Computed values

Calculations on a complex of an Al dopant on a Ge site and a P dopant on a Ge site in α-quartz GeO2 (charge 0, C1 symmetry, local vibrational mode: the 8th highest of 12, in a phonon gap) with r2SCAN meta-GGA yield a mode kinetic energy fraction on the defect Al of 0.02.
Calculations on a Sn dopant on a Nb site in NbN (P-6m2, no. 187) with r2SCAN meta-GGA yield a Bader charge on Sn of 1.18 e, a local magnetic moment on Sn of 0 Bohr magnetons, a relaxation volume ΔV_rel of 4.4 Å3, a nearest Sn–N separation of 2.36 angstrom and a nearest Sn–Nb separation of 2.91 angstrom.
With PBEsol on r2SCAN geometries, we obtain for an Sb atom inserted into amorphous AlN (averaged over the lowest-energy site in each cell) (remark: not checked against measurements; a learned potential made the glass; inside a band) a charge-state transition level (+3/+2) referenced to the VBM of -0.07 eV.
With RPBE//rev-vdW-DF2, we obtain for the reaction IrCp(CO)2* → IrCp(CO)* + CO* on Ir(100) (remark: an adsorbate's ring lies on the surface, and has nearly left its metal; it probably has a faster way to split; no saddle, as the path falls straight to the products) a barrier along the proposed path, relative to the adsorbed reactant of 0.11 eV.
Calculations on a Ga atom (neighbours O at 1.83, 1.85 and 1.95 Å; H at 1.52 Å; nearest metal Ga at 2.72 Å; 1.52 Å from the defect) at an O vacancy holding one H (charge -1; as H on metal; the missing O was bonded to 3 Ga; nearest metals Ga at 1.6 Å, Ga at 1.7 Å, Ga at 2.2 Å, Zn at 3.3 Å and Ga at 3.5 Å) in amorphous Ga-Zn-O with Ga:Zn = 2:1 with LAK on r2SCAN geometries (remark: such values missed their lab check; a learned potential made the glass; metals trap two of the electrons) yield a nuclear quadrupole coupling constant C_Q of ⁷¹Ga of -34.1 MHz and a η (EFG) of 0.81.
With binary-encounter-Bethe (BEB) theory on G0W0 levels//ωB97X-D3(BJ), we obtain for gaseous Ca(O2CH)2 (name: bis(formato)calcium) (remark: not checked against measurements) a total cross section for ionization by electron impact at 100 eV of 12.6 Å², a total cross section for ionization by electron impact at 200 eV of 10.7 Å², a total cross section for ionization by electron impact at 500 eV of 6.59 Å² and a total cross section for ionization by electron impact at 1000 eV of 4.08 Å².
Calculations on the N(CH3)2 elimination step Al(N(CH3)2)(Cp)* ⟶ Al(Cp)* + N(CH3)2* on a Ni2Al3(10-11) slab with Al termination with r2SCAN+rVV10//rev-vdW-DF2 (remark: the same calculation in rev-vdW-DF2 missed its lab check) yield a forward activation barrier from the adsorbed reactant of 0.90 eV.
With r2SCAN on HSE06 geometries, we obtain for the O–vacancy pair in cubic diamond (C) (charge +1, spin 1/2, about Cs symmetry, nucleus: C with 3 C at 1.49 to 1.51 Å, with the most spin, mean of 2 alike) (remark: may be spin-contaminated; in a test radical the isotropic part was over 25% off the all-electron value) a ¹³C Fermi contact term a of 242 MHz and a ¹³C anisotropic hyperfine parameter b (A∥ = a + 2b) of 64.2 MHz.